Simulation summary

Q: What does mBJ give for PbZnO2 [P4mm] (+2.4% uniaxial strain along [110], other dimensions held) (remark: doubtful)?
A: The harmonic mean of the directional hole effective masses is 0.945 m_0.

Task: estimate the PBE result for LuScTa$_{2}$O$_{8}$ [C2, No. 5] (-3% isotropic strain within the (001) plane).
Answer: harmonic mean of the directional hole effective masses 1.877 m_0, strain-induced change in total energy 16.56 meV per atom and average in-plane stress (tensile positive) -7.882 GPa

Q: What does PBEsol give for Cd$_{8}$S$_{2}$Se$_{3}$Te$_{3}$ [Pm, No. 6] (remark: doubtful: the gap is so narrow that the bands may be inverted)?
A: The harmonic mean of the directional hole effective masses is 0.177 m_0.

Task: estimate the LDA result for alpha-Si3N4 [P31c].
Answer: harmonic mean of the directional hole effective masses 1.348 m_0

Q: What does PBE give for Ba$_{2}$PbHf$_{3}$O$_{9}$ [P4/mmm, No. 123] (+1.5% isotropic strain within the (110) plane)?
A: The harmonic mean of the directional hole effective masses is 1.671 m_0 and the average in-plane stress (tensile positive) is 4.476 GPa.

Task: estimate the r2SCAN+D4 result for a 2D sheet of HAlO$_{2}$ (uniaxially strained in-plane by +2.4%, normal to a shortest lattice vector) (remark: doubtful: the differences between the cells may be largely numerical noise or rounding).
Answer: harmonic mean of the directional hole effective masses 0.762 m_0

Q: What does PBEsol give for Pb$_{3}$ZrSn$_{2}$O$_{9}$ [Pmm2, No. 25] (-0.5% isotropic strain within the (001) plane) (remark: doubtful)?
A: The harmonic mean of the directional hole effective masses is 0.735 m_0.

Q: What does PBE give for ordered Sn$_{0.5}$Si$_{0.5}$O$_{2}$ [Pmma, No. 51] (remark: doubtful)?
A: The harmonic mean of the directional hole effective masses is 1.597 m_0.

Task: estimate the LAK result for La$_{2}$ScAlO$_{6}$ [Fm$\bar{3}$m, No. 225] (remark: doubtful).
Answer: harmonic mean of the directional hole effective masses 1.045 m_0

Q: What does r2SCAN give for Ga2Al2PAs3 [Cm] (+1% uniaxial strain along [100])?
A: The harmonic mean of the directional hole effective masses is 0.218 m_0, the strain-induced change in total energy is 0.920 meV per atom and the stress along the uniaxial loading direction (positive for tension) is 1.406 GPa.

Q: What does PBE+D3(BJ) give for H$_{4}$InNF$_{4}$ [I4/mcm, No. 140]?
A: The harmonic mean of the directional hole effective masses is 1.540 m_0.

Task: estimate the optB88-vdW result for a 2D sheet of SnHfS$_{4}$ (constrained to the SnPtS$_{4}$ lattice) (remark: doubtful: the gap is so narrow that the bands may be inverted).
Answer: harmonic mean of the directional hole effective masses 0.317 m_0

Q: What does LDA give for CdMnSeTe [R3m, No. 160] (-1% strain applied along the [0001] axis) (remark: not the ground state)?
A: The harmonic mean of the directional hole effective masses is 0.144 m_0, the largest single-site spin moment (m$_{max}$) is 4.711 μB, the strain-induced change in total energy is 0.458 meV per atom and the stress along the uniaxial loading direction (positive for tension) is -0.518 GPa.

Task: estimate the PBE result for HfSnCl$_{8}$ [P2, No. 3] (-4.5% strain applied along the [100] axis) (remark: doubtful).
Answer: harmonic mean of the directional hole effective masses 2.035 m_0

Q: What does PBEsol+D3 give for HgZn$_{3}$S$_{2}$Te$_{2}$ [P3m1, No. 156] (remark: doubtful: the gap is so narrow that the bands may be inverted)?
A: The harmonic mean of the directional hole effective masses is 0.222 m_0.

Task: estimate the PBEsol result for In3GaAl2N6 [P3m1] (remark: doubtful: the gap is so narrow that the bands may be inverted).
Answer: harmonic mean of the directional hole effective masses 0.275 m_0